At the PBEsol on HSE06 geometries level, a pair made of aluminum-site scandium and the aluminum vacancy in w-AlN (charge -2, spin 1/2, about C1 symmetry, nucleus: Al with 4 N at 1.86 to 1.89 Å, 1.89 Å from the atom with the most spin) (remark: the isotropic part lacks core polarization) shows an isotropic ²⁷Al HFCC of -18.6 MHz and a ²⁷Al anisotropic hyperfine constant b (A∥ = a + 2b) of 1.00 MHz.